DFT results

Calculations on a Cu3Sn(311) slab (Pm-3m) (10.3 Å film) with MS-B86bl (remark: doubtful: it includes the strain energy of another functional's geometry) yield an E_surf of 1.04 J/m^2. With PET-OMat-S (machine-learned potential), we obtain for a MgHfBi(100) slab (P4/nmm) (8.7 Å film) an E_surf of 1.00 J/m^2. Calculations on a CaMgS2(001) slab (Cmcm) (10.9 Å film) with r2SCAN yield an E_surf of 0.35 J/m^2. Calculations on a ScPd2In2(10-10) slab (P-3m1) (11.8 Å film) with BEEF-vdW (remark: doubtful: it includes the strain energy of another functional's geometry) yield an E_surf of 1.21 J/m^2. With SevenNet-0 (machine-learned potential), we obtain for a Pt2NiCuAl6(11-20) slab (P3m1) (8.3 Å film) an E_surf of 1.01 J/m^2. With PBEsol, we obtain for a BaCu2Al(10-10) slab (P6_3/mmc) (11.1 Å film) an E_surf of 1.15 J/m^2. Calculations on an YNi2B2C(100) slab (I4/mmm) (5.3 Å film) with r²SCAN+rVV10 (remark: doubtful: it includes the strain energy of another functional's geometry) yield an E_surf of 2.60 J/m^2. Calculations on a Cu2GeSeTe2(100) slab (Imm2) (6.4 Å film) with HSE06 (remark: doubtful: it includes the strain energy of another functional's geometry) yield an E_surf of 0.30 J/m^2.